Calculated properties

LaCuGa2Al4 (space group P4/mmm) by r²SCAN → average net Bader charge per La atom 1.40 e, average net Bader charge per Cu atom -2.50 e, average net Bader charge per Ga atom -1.84 e, average net Bader charge per Al atom 1.20 e
Ti2CoNiIr2Ga2 (space group P-4m2, no. 115) by r²SCAN → average net Bader charge per Ti atom 1.50 e, average net Bader charge per Co atom -0.16 e, average net Bader charge per Ni atom -0.31 e, average net Bader charge per Ir atom -1.66 e, average net Bader charge per Ga atom 0.40 e
Ba3Zn5In2O11 (space group F-43m, no. 216) by r²SCAN → average net Bader charge per Ba atom 1.56 e, average net Bader charge per Zn atom 1.24 e, average net Bader charge per In atom 1.92 e, average net Bader charge per O atom -1.34 e
strontium monosilicide (SrSi) (space group Cmcm, no. 63) by r²SCAN → average net Bader charge per Sr atom 1.29 e, average net Bader charge per Si atom -1.29 e
Cr3Pd12Zn (space group P4/mmm, no. 123) by r²SCAN → average net Bader charge per Cr atom 1.03 e, average net Bader charge per Pd atom -0.30 e, average net Bader charge per Zn atom 0.57 e
CaLa2ScSe4 (space group P2/m, no. 10) by r²SCAN+rVV10 → average net Bader charge per Ca atom 1.42 e, average net Bader charge per La atom 1.51 e, average net Bader charge per Sc atom 1.64 e, average net Bader charge per Se atom -1.52 e
Mg8NiSn2 (space group Immm, no. 71) by r²SCAN → average net Bader charge per Mg atom 1.40 e, average net Bader charge per Ni atom -5.08 e, average net Bader charge per Sn atom -3.08 e
Ta6MnFe (space group I4/mmm) by r²SCAN → average net Bader charge per Ta atom 0.24 e, average net Bader charge per Mn atom -0.70 e, average net Bader charge per Fe atom -0.74 e